Calculated properties

Calculations on tetragonal Ga$_{3}$Co$_{2}$Ir (P4/mmm, No. 123) with DFT-PBEsol yield a N(E) within ~0.2 eV of E$_{F}$ of 0.427 states/eV per atom, a spin polarization ratio near the Fermi energy of 23.79 % and a max. atomic spin moment m$_{s}$ of 0.317 μB.

As measured, Al (Fm-3m) has a shear modulus of 25 GPa (approximate). As measured, Al (face-centered cubic, Fm-3m) has a Young's modulus of 71 GPa. With DFT-r2SCAN, we obtain for dhcp aluminium (starting from the P63/mmc structure) a N(E) within ~0.2 eV of E$_{F}$ of 0.362 states/eV per atom, an average Fermi velocity of 13.77 10⁵ m/s, a Voigt–Reuss–Hill shear modulus of 40.21 GPa, an E$_{VRH}$ of 105.3 GPa, a C$_{11}$ of 152.1 GPa and a C$_{12}$ of 64.31 GPa.

Calculations on hexagonal RuYB (P-62m, No. 189) (using the ScRuB cell parameters) with DFT-PBE (remark: doubtful) yield a N(E) within ~0.2 eV of E$_{F}$ of 0.696 states/eV per atom.

With LAK, we obtain for rhombohedral Ti$_{2}$NiCoO$_{6}$ (R3, No. 146) (+1.5% axial strain in the [0001] direction) a N(E) within ~0.2 eV of E$_{F}$ of 0.693 states/eV per atom, a spin polarization ratio near the Fermi energy of -100 % and a max. atomic spin moment m$_{s}$ of 2.666 μB.

Calculations on MoSnTe4 (P3m1) with DFT (LDA) yield a N(E) within ~0.2 eV of E$_{F}$ of 0.694 states/eV per atom.

Calculations on PdPtSi2 (Pmc21) with DFT-PBEsol yield a N(E) within ~0.2 eV of E$_{F}$ of 0.253 states/eV per atom.

Calculations on cubic GeSe (germanium(II) selenide) (F-43m, No. 216) with rev-vdW-DF2 yield a N(E) within ~0.2 eV of E$_{F}$ of 0.199 states/eV per atom, an average Fermi velocity of 3.660 10⁵ m/s and an E − E$_{rocksalt}$ of 301.4 meV/atom.

With PBEsol+D3(BJ), we obtain for fcc elemental tin a N(E) within ~0.2 eV of E$_{F}$ of 0.531 states/eV per atom and an average Fermi velocity of 15.07 10⁵ m/s.

Calculations on SnSi3 (Pmma) (on the lattice of GeSi3) with DFT-PBEsol yield a N(E) within ~0.2 eV of E$_{F}$ of 0.118 states/eV per atom.

Calculations on rhombohedral MoNaO$_{3}$ (R-3c, No. 167) (+0.5% biaxial strain parallel to (0001)) with DFT-PBEsol yield a N(E) within ~0.2 eV of E$_{F}$ of 0.214 states/eV per atom.

Calculations on hexagonal FeZr$_{6}$Te$_{2}$ (P-62m, No. 189) (+1.5% axial strain in the [1-100] direction) with DFT-PBE yield a N(E) within ~0.2 eV of E$_{F}$ of 0.802 states/eV per atom.

With PW91, we obtain for orthorhombic SnCuAg$_{2}$ (Pmn2$_{1}$, No. 31) (pressurized to 20 GPa) a N(E) within ~0.2 eV of E$_{F}$ of 0.220 states/eV per atom.

Calculations on antifluorite dimagnesium plumbide with vdW-DF-cx (remark: doubtful) yield a N(E) within ~0.2 eV of E$_{F}$ of 0.063 states/eV per atom.

With LDA (VWN), we obtain for hexagonal SnNbS$_{4}$ (P-6m2, No. 187) a N(E) within ~0.2 eV of E$_{F}$ of 0.549 states/eV per atom.

With DFT-PBE, we obtain for tetragonal TaBiPb$_{2}$O$_{6}$ (P4/mmm, No. 123) a N(E) within ~0.2 eV of E$_{F}$ of 0.164 states/eV per atom.

Calculations on tetragonal GaYN$_{2}$ (P4/mmm, No. 123) with DFT (LDA) (remark: doubtful) yield a N(E) within ~0.2 eV of E$_{F}$ of 0.149 states/eV per atom.

With DFT-PBEsol, we obtain for YNi2P2 (I4/mmm) a N(E) within ~0.2 eV of E$_{F}$ of 0.298 states/eV per atom.

With WC, we obtain for orthorhombic NiRu (Cmmm, No. 65) a N(E) within ~0.2 eV of E$_{F}$ of 1.843 states/eV per atom, an average Fermi velocity of 2.763 10⁵ m/s and a max. atomic spin moment m$_{s}$ of 0.000 μB.

Calculations on trigonal Ni$_{2}$AuPtSi$_{2}$ (P3m1, No. 156) with DFT-PBE yield a N(E) within ~0.2 eV of E$_{F}$ of 0.361 states/eV per atom.

Calculations on rhombohedral Fe$_{2}$NF (R-3m, No. 166) with revPBE yield a N(E) within ~0.2 eV of E$_{F}$ of 0.644 states/eV per atom, an average Fermi velocity of 2.298 10⁵ m/s, a spin polarization ratio near the Fermi energy of -46.95 % and a max. atomic spin moment m$_{s}$ of 1.380 μB.

With DFT-PBEsol, we obtain for orthorhombic Nb$_{3}$Si$_{4}$As$_{2}$ (C222, No. 21) a N(E) within ~0.2 eV of E$_{F}$ of 0.332 states/eV per atom.

With MS2, we obtain for hexagonal SnGa$_{2}$MnO$_{6}$ (P-6m2, No. 187) a N(E) within ~0.2 eV of E$_{F}$ of 0.170 states/eV per atom, a spin polarization ratio near the Fermi energy of 14.59 % and a max. atomic spin moment m$_{s}$ of 3.666 μB.

With DFT-PBE, we obtain for monoclinic GaFe$_{2}$Sb (P2$_{1}$, No. 4) (-2.4% biaxial strain parallel to (001), zero out-of-plane strain) a N(E) within ~0.2 eV of E$_{F}$ of 0.845 states/eV per atom, a spin polarization ratio near the Fermi energy of -61.14 %, a max. atomic spin moment m$_{s}$ of 1.671 μB and an avg. in-plane stress (+ = tension) of -7.376 GPa.

Calculations on rock-salt columbium carbide with DFT-PBE yield a N(E) within ~0.2 eV of E$_{F}$ of 0.361 states/eV per atom and an average Fermi velocity of 8.177 10⁵ m/s.